Calculated properties

We ran HSE06 on r2SCAN+rVV10 geometries on Al₀.₈₃Sc₀.₁₇N:La (8.33 cat%), layered hexagonal structure with the layers fixed flat (0 GPa, Al₃₆Sc₈La₄N₄₈ quasirandom supercell, single configuration) (remark: not checked against measurements) and found that its highest filled level relative to the wurtzite phase's (aligned at the anions) is 0.66 eV and its lowest empty level relative to the wurtzite phase's (aligned at the anions) is -0.39 eV.
When the reaction SiH2CH3* → SiH2* + CH3* (decomposition of an adsorbed fragment; the group's CH3 moves to a surface Ge atom that is two bonds from its site, and its Si atom bonds to a surface Ge atom that is two bonds from its site) at the two atoms of one dimer (Ge-SiH2CH3 and Ge-H) on otherwise clean 1 ML Ge/Si(001)-(2×1) (lateral cell area of 2.36 nm²) is calculated with r2SCAN+rVV10 (remark: this method missed its lab check on barriers; a state with two lone dangling bonds may have a lower, spin-polarized form; a structure isn't fully relaxed), the activation barrier is 1.65 eV and the reverse barrier is 1.53 eV.
We ran HSE06 on r2SCAN geometries on an O atom (bonded to 1 In, 2 Ga and 1 Zn; 3.55 Å from the defect) at an O vacancy (charge 0; the missing O was bonded to 2 In, 1 Ga and 1 Zn; nearest metals In at 1.9 Å, Zn at 2.0 Å, Ga at 2.0 Å, In at 2.1 Å and Zn at 3.3 Å) in InGaZnO₄ (amorphous) (remark: such values missed their lab check; a learned potential made the glass) and found that its quadrupole coupling C_Q of ¹⁷O is -2.53 MHz.
We ran r2SCAN+rVV10//PBE0-D3(BJ) on the gas-phase reaction SiBr3CH3 → SiBr2CH2 + HBr (remark: the same calculation in ωB97M-V missed its lab check on main-group barriers; the saddle lies below the separated products) and found that its activation enthalpy at 298 K (one step) is 303.1 kJ/mol.
When Ga-substituted 4H-SiC (P63mc, 2.78% of C atoms replaced, dopant density 1.3×10²¹ cm⁻³) (periodic array of neutral dopants, site beside 4 Si (hexagonal), at the undoped r2SCAN lattice, site symmetry 3m) is calculated with r²SCAN (remark: not checked against measurements; another form is close in energy, and other methods may prefer it), the mean linear lattice strain if the cell were freed is 0.759 %, the lattice strain along c if the cell were freed is 0.982 %, the lattice strain perpendicular to c if the cell were freed is 0.648 %, the linear lattice strain per dopant density is 5.65 Å³ and the calculated change in the band gap from the dopants' lattice strain alone is -0.016 eV.
When monoclinic (P21/c) ZrO2 with Pr on 6.25% of the cation sites and compensating vacancies on 1.56% of the O sites (stress-free, one quasi-random Zr30Pr2O63 cell) is calculated with r2SCAN+rVV10 (remark: not checked against measurements), the Hill bulk modulus is 152 GPa and the Hill shear modulus is 87 GPa.
When wz-GaN with a cation-site In concentration of 50% (σ = 0, monodomain, single SQS configuration, Ga₂₄In₂₄N₄₈) is calculated with PBEsol (remark: the same calculation in r2SCAN+rVV10 missed its lab check; the gap is narrow, which makes responses unsure), the piezoelectric constant d33 is 5.3 pm/V, the piezoelectric constant d31 is -2.6 pm/V, the piezoelectric constant d15 is -5.4 pm/V and the piezoelectric constant d33,f of a clamped film (along c) is 3.55 pm/V.
We ran G₀W₀@r2SCAN + r2SCAN+rVV10 relaxation energies on an interstitial platinum atom (Ptᵢ) in h-BN (remark: a lower state may be missing; spin-orbit coupling matters here, and is left out; less sure for a partly filled d or f shell; the host's gap may be too narrow; not converged with the cell's size; not checked against measurements) and found that its transition level above valence band (+1/0) is 1.52 eV and its transition level above valence band (0/-2) is 4.84 eV.